First-principles data

gaseous BH2 (name: boron dihydride) was studied in PBE0-D3(BJ)//ωB97X-D3(BJ) (remark: not checked against measurements; a ground state's spin is unsure), where its adiabatic electron affinity equals 0.40 eV and its anion vertical detachment energy equals 0.39 eV.
Within dielectric-dependent range-separated hybrid r2SCAN, Si-substitutional N in freestanding ML WSi$_{2}$N$_{4}$ (remark: a further charge may be stable) is found to have a most stable charge with Fermi level in mid gap of -1 e, a highest stable charge of 0.00 e and a lowest stable charge of -2 e.
A Zn atom (bonded to 4 O; 2.46 Å from the defect) at an O vacancy (charge 0; the missing O was bonded to 1 In and 3 Zn; nearest metals Zn at 1.4 Å, Zn at 1.8 Å, In at 2.0 Å, Zn at 2.5 Å and Zn at 3.1 Å) in amorphous ternary oxide containing indium and zinc in a mole ratio of 1 to 3 was studied in HSE06 on r2SCAN geometries (remark: such values missed their lab check; a learned potential made the glass; the structure isn't a minimum in HSE06; the sign means little, as η is near 1), where its quadrupole coupling C_Q of ⁶⁷Zn equals -15.3 MHz.
Within optB88-vdW//rev-vdW-DF2, CH$_{2}$C(O)CHC(O)CO(ads) on Cu(111) (remark: the same calculation in rev-vdW-DF2 missed its lab check) is found to have a formation energy (against CH4(g), H2O(g) and H2(g)) of 7.97 eV.
Al-doped Σ3 (111)[1$\bar{1}$0] symmetric tilt grain boundary of fcc Ir (one impurity atom per 0.77 nm²) was studied in RPBE (remark: only its sign in r2SCAN was checked against measurements), where its Rice-Wang change in the work of separation per solute atom (negative if embrittling) (solute at its most stable site on either fracture surface) equals -0.16 eV.
Mo$_\text{i}$ in α-aluminum fluoride (R$\bar{3}$c, no. 167) was studied in DD-RSH-CAM (remark: a lower state may be missing; this method missed its lab check), where its lowest stable charge equals -3 e.
Within r2SCAN+rVV10, Rh_3/1T-PtSe$_{2}$ (monolayer) (no chemical reaction with the support) (remark: this method missed its lab check; rests on an intact structure that is metastable against reacting with the surface; the flat form isn't level) is found to have an energy of the heaped or upright form less the flat-lying form of 0.29 eV.
TiI4 adsorbed on silicon-terminated C54-TiSi2(111) after deposition of 8.8 at./nm² of silicon (slab area 1.36 × 10⁻¹⁴ cm² per cell) was studied in optB88-vdW//rev-vdW-DF2 (remark: the same calculation in rev-vdW-DF2 missed its lab check on clean surfaces; an adsorbed state may be short-lived), where its change in adsorption energy from the clean surface (positive if weaker) equals 0.40 eV.
A Cl atom (in Cl2Hf; bonded to Hf; one of 2 alike) of reacted HfCl4 (split into Cl2Hf (on Si) and 2 × Cl (on Si)) on clean Si(100)-p(2×2) surface with asymmetric dimers (areal coverage of 0.85 per square nanometer) was studied in HSE06 ΔSCF on r2SCAN+rVV10 geometries (remark: its lab check passed, but had no case like this; other products may be lower), where its core-level Cl 2p3/2 binding energy (from the vacuum level of the adsorbate-free surface, calibrated to one measured line) equals 204.09 eV.
One HCl molecule in vitreous Si$_{4}$O$_{5}$N$_{2}$ (single-cell bottleneck in a ring containing 7 silicon, 1 nitrogen and 6 oxygen atoms, center-to-nearest-atom distance 2.02 Å in the pristine glass, closest approach 2.05 Å between H and O) was studied in PBE0-D3(BJ) on r2SCAN+rVV10 geometries (remark: not checked against measurements; a learned potential made the glass; for the intact gas, which may also react with the glass), where its barrier to permeation (highest point of the easiest path through the glass, relative to the free gas) equals 2.79 eV and its barrier to diffusion (highest point of the easiest path through the glass, relative to the lowest site) equals 3.27 eV.
Within HSE06 (relaxed in HSE06) + transition-state theory with r2SCAN prefactors, interstitial H in amorphous In-Ga oxide (In:Ga = 1:1) (180-atom sample no. 6) (remark: a learned potential made the glass; the activation energy is too high, to judge by measurements) is found to have a log10 of the defect's diffusivity in cm²/s (charge +1, at 100 °C) of -20.4, a log10 of the defect's diffusivity in cm²/s (charge +1, at 200 °C) of -16.3, a log10 of the defect's diffusivity in cm²/s (charge +1, at 300 °C) of -13.6 and a log10 of the defect's diffusivity in cm²/s (charge +1, at 400 °C) of -11.7.
Within r2SCAN+rVV10//rev-vdW-DF2, CHCHCHCHCHC* → CHCHCH* + CHCHC* on Si-terminated tetragonal MoSi$_{2}$(112) (remark: not checked against measurements) is found to have a reaction energy (each species adsorbed separately) of -0.10 eV.
an O vacancy in an W(110)/monoclinic HfO$_{2}$(010)/W(110) stack (1.7 Å from the outermost atomic plane of the electrode at interface 1, coordinated by 1 Hf and 2 W, 9.4×10¹³ cm⁻²) was studied in hybrid DFT (HSE06) (remark: one site in one model), where its number of Bader electrons that the electrode gains from the defect equals 1.02.
Within detailed balance with unit sticking on optB88-vdW//rev-vdW-DF2, the SiH$_{3}$N(C(CH$_{3}$)(NCH$_{3}$))(CH$_{3}$) adsorbate on Si-terminated CoSi$_{2}$(111) (remark: the same calculation in rev-vdW-DF2 missed its lab check on binding energies) is found to have a log10 of the desorption rate constant in s⁻¹ (200 °C) of 7.6, a log10 of the desorption rate constant in s⁻¹ (300 °C) of 9.6 and a log10 of the desorption rate constant in s⁻¹ (400 °C) of 11.0.
Within PBEsol on r2SCAN+rVV10 geometries, a free-standing brookite TiO$_{2}$ nanosheet with (100) faces and 2 cation layers (indices in the a, b, c = 9.2, 5.4, 5.1 Å setting, adsorbate-free) (remark: not checked against measurements; the film left that phase as it relaxed, and what it became depends on the search) is found to have an excess energy per surface area (mean of both faces, relative to the crystal) of 0.694 J/m² and a magnitude of the difference between its faces' vacuum levels of 0.00 eV.
a missing gallium atom near the interface of amorphous HfO$_{2}$ grown on amorphous InGa$_{3}$Zn$_{2}$O$_{8}$ (a-InGa$_{3}$Zn$_{2}$O$_{8}$ side of interface 1, d = 3.0 Å) was studied in DFT (r2SCAN) (remark: one site in one model; a metastable level in HSE06; the glass itself may hold the carrier; includes a wider rearrangement of the stack; the same calculation in HSE06 missed its lab check), where its transition level above valence band of amorphous InGa3Zn2O8 (0/-1) equals 1.48 eV and its transition level above valence band of amorphous InGa3Zn2O8 (-1/-3) equals 1.19 eV.
a single C adatom on bare α-Al2O3(0001) was studied in r2SCAN+rVV10 (remark: not checked against measurements), where its adsorption energy from the free atom (negative if bound) equals -2.380 eV.
one hydrogen atom introduced into the amorphous W$_{2}$N structure (one simulation box, in the deepest energy well, surrounded by W at 1.85, 1.88 and 1.94 Å) was studied in DFT (r2SCAN) (remark: a learned potential made the glass), where its vibrational frequency of H in the fixed host (lowest of three modes) equals 1089 cm⁻¹, its vibrational frequency of H in the fixed host (middle of three modes) equals 1216 cm⁻¹ and its vibrational frequency of H in the fixed host (highest of three modes) equals 1452 cm⁻¹.
A C atom (bonded to 3 H and N; one of 2 alike) of intact adsorbed SiMe3(NMe2) on TaN(100) (cubic, clean, distorted) (areal coverage of 0.65 per square nanometer) was studied in r2SCAN on r2SCAN+rVV10 geometries (remark: the thin slab distorts; the surface is metastable, as it has a lower form; at best metastable, as a reacted form is lower; the hole is probably overscreened in this small cell), where its Bader charge of C (with the core hole, counting its charge) equals -0.83 e and its adsorbate's gain of Bader electrons with the core hole (which overstates the charge transfer) equals 0.45.
Te$_\text{O}$ in monoclinic zirconia (at the O site with 4 Zr neighbors (average distance 2.21 Å), spin moment 1 μB in the +3 charge state and 0 μB in the +2 charge state, with the +2 charge state in a metastable structure) was studied in HISS (remark: it has rearranged away from the named sites; one charge is never the lowest (negative U); such values missed their lab check), where its emission width at 0 K (electron capture at charge +3) equals 0.57 eV.
*MoO$_{2}$Cl$_{2}$ + *Si → *MoO$_{2}$Cl + *SiCl on Mo(110) was studied in harmonic transition-state theory on optB88-vdW//rev-vdW-DF2 (remark: the same calculation in rev-vdW-DF2 missed its lab check on barriers; only an estimate, as no saddle converged), where its log10 of the forward rate constant in s⁻¹ (200 °C, per site at unit coverages) equals -2.2, its log10 of the forward rate constant in s⁻¹ (300 °C, per site at unit coverages) equals 0.5, its log10 of the forward rate constant in s⁻¹ (400 °C, per site at unit coverages) equals 2.3 and its log10 of the backward rate constant in s⁻¹ (300 °C, per site at unit coverages) equals 3.7.
the gas-phase dissociation InMe(NCO) → In(NCO) + CH3 was studied in ωB97M-V//ωB97X-D3(BJ) (remark: not checked against measurements), where its bond dissociation energy at 0 K equals 0.66 eV.
Within r2SCAN+rVV10, the reaction C=C + HF → C(F)-CH of one molecule with one C=C bond in a-C:H with 36 at.% H (modeled as C$_{96}$H$_{54}$) (at the bond giving the lowest saddle point located) (remark: barely checked against measurements; the glass is a bond-switching model; probably about 0.2 eV too low, to judge by coupled cluster on molecules) is found to have an activation barrier (from the molecule's lowest state beside the bond) of 0.92 eV.
H$_\text{i}$ in zinc-blende silicon carbide (3C polytype, charge 0, spin 1/2, about Cs symmetry, nucleus: Si with 4 C at 1.87 to 1.90 Å, 2.71 Å from the atom with the most spin, mean of 3 alike) was studied in hybrid DFT (HSE06) (remark: this charge is never the stable one; the cell is far too small for this state; the isotropic part lacks core polarization), where its principal ²⁹Si hyperfine value (smallest in size) equals -5.65 MHz, its principal ²⁹Si hyperfine value (middle in size) equals -5.80 MHz and its principal ²⁹Si hyperfine value (largest in size) equals -7.40 MHz.